Calculated properties

DFT-HSE06 gives a vacancy of Hf in HfO2 (space group Pca21) (charge -3, spin 1/2, about C1 symmetry, nucleus: Hf with 7 O at 2.02 to 2.24 Å, 2.11 Å from the atom with the most spin) (remark: this charge is never the stable one; the electron may be partly the host's own; the isotropic part lacks core polarization) an isotropic component of the ¹⁷⁷Hf hyperfine tensor of -21.1 MHz and an axial part (A∥ − A_iso)/2 of the ¹⁷⁷Hf hyperfine tensor of 1.02 MHz.